1. Ti3Pt2NiSi3 (P3m1), +2% uniaxial strain along [11-20], other dimensions held: B3PW91 calculated minimum direct band gap 2.214 eV
2. TaTl2SBr5 (I4mm, No. 107): GW (G0W0 from r²SCAN) calculated minimum direct band gap 3.354 eV
3. CI3F3Si (C2/m, No. 12): HSEsol calculated minimum direct band gap 3.600 eV
4. C6Cl2N2S4 (P2_1/c, No. 14), at p = 6 GPa: rVV10 calculated minimum direct band gap 0.591 eV